Computed values

- ordered Mg0.5Zn0.5S (R-3m): r2SCAN+rVV10 energy of formation -1.18 eV/atom